{"formula": "freestanding ZrO2 membrane with (101) faces and 6 cation layers, derived from the tetragonal P42/nmc polymorph", "case": "indexed on a 3.6 × 3.6 × 5.2 Å cell, with 2 H2O taken up on each face, doped with 1 Si for Zr per 45 Å² cell, dopants in the second cation layer", "xc": "r2SCAN on r2SCAN+rVV10 geometries", "remark": "the same calculation in r2SCAN+rVV10 missed its lab check", "segregation energy E_seg with respect to the middle of the film (negative values favor segregation) [eV per Si]": -0.421}